First-principles data

- La2 Sb1 Te1 (space group No. 166): HSE06 volume 34.3 Å³ per atom
- C3 Cd2 (space group No. 12), on the lattice of Mg2C3: HSE06 theoretical band gap 0.54 eV
- Be2Hg2Se3Te (space group R3m): sX-LDA volume 23.5 Å³ per atom
- Cd1 Hg3 Se2 Te2 (space group No. 160): r²SCAN (remark: without LO-TO splitting) highest zone-center phonon frequency 166 cm⁻¹
- Al2 Ga3 P2 Sb3 (space group No. 160), +1% biaxial strain in the (0001) plane: PBEsol volume 25.5 Å³ per atom
- F5 Fr2 Zn1 (space group No. 123), +2% uniaxial strain along [110]: PBEsol (remark: doubtful: the average over energy may be far from the value at the Fermi level itself, and can even change the other way) density of states within about 0.2 eV of the Fermi level 0.890 states/eV per atom
- Hf1 Nb2 Te6 (space group No. 162): vdW-DF-cx density of states within about 0.2 eV of the Fermi level 0.619 states/eV per atom
- Bi1 Lu2 O6 Y1 (space group No. 146): PBEsol (remark: without LO-TO splitting) highest zone-center phonon frequency 602 cm⁻¹
- Al1 Mg1 Y1 (space group No. 194): LDA theoretical band gap 0.00 eV
- Pt1 S3 Se3 Sn2 (space group No. 8): r²SCAN mean electron effective mass 0.78 electron masses
- La1 Sn1 Y2 (space group No. 123): PBEsol volume 29.0 Å³ per atom
- In3 Na1 P2 S2 (space group No. 115): HSE06 theoretical smallest direct gap 1.778 eV